Calculated properties

wurtzite zinc oxide in P6$_3$mc, V$_\text{Zn}$ defect, charge -1, spin 1/2, about Cs symmetry, nucleus: Zn with 4 O at 1.92 to 2.01 Å, 2.01 Å from the atom with the most spin
functional: r2SCAN on HSE06 geometries
remark: the isotropic part lacks core polarization
isotropic ⁶⁷Zn hyperfine coupling a: -17.3 MHz
axial ⁶⁷Zn hyperfine coupling b (A∥ = a + 2b): 2.67 MHz

InGaZnO4 in P2/m, Mg on Zn's site next to Zn on Ga's site, Ga and Zn ordered in rows, charge 0, spin 1/2, about C1 symmetry, nucleus: Zn with 4 O at 1.94 to 1.99 Å, part of the defect, 2.54 Å from the atom with the most spin
functional: PBEsol on HSE06 geometries
remark: the isotropic part lacks core polarization
isotropic ⁶⁷Zn hyperfine coupling a: -11.5 MHz
axial ⁶⁷Zn hyperfine coupling b (A∥ = a + 2b): 3.92 MHz